Computed values

[TM] Ta5V4Mo (Cm) (remark: doubtful: it includes the strain energy of another functional's geometry): formation energy = -0.01 eV per atom
[DFT-HSE06] ZrTaSi (I4/mmm), (001) face, 7.3 Å film: calculated band gap = 0.00 eV
[DFT-PBEsol] Ti3IrO (I4/mcm), Sb replacing Ir (Sb_Ir), 1 in 8: density of states within about 0.4 eV of the Fermi level = 0.838 states/eV per atom
[DFT-r2SCAN] NiV2Se4 (C2/m), (010) face, 6.7 Å film: surface energy = 0.59 J/m²
[r²SCAN+D3(BJ)-ATM] Ba2V3O9 (P21), P replacing vanadium (P_V) (site 1 of 3), 1 in 6: net spin moment of the cell = 2 μB, largest spin moment on one atom = 0.777 μB
[DFT-HSE06] CoNiCu3 (R3m), (11-20) face, 7.4 Å film: calculated band gap = 0.00 eV
[DFT (LDA)] Li2MnBr4 (Cmmm), Pt substituting for Li, 1 in 8 (remark: doubtful: it includes the strain energy of another functional's geometry): substitution energy = 5.67 eV
[vdW-DF3-opt2] Ba2SrS3 (Immm), (001) face, 13.2 Å film: electron affinity = 2.04 eV